With TM, we obtain for Mn₂Rh₃As (P-3m1) a density of states within about 0.2 eV of the Fermi energy of 0.471 states/eV per atom, a spin polarization ratio near the Fermi energy of 26.95 % and a largest local magnetic moment (spin contribution) of 3.767 μB. With DFT-r2SCAN, we obtain for BaLa₂Ir (R-3m) (biaxially strained by -1% in the (0001) plane) a strain perpendicular to the (0001) plane of 0.590 %.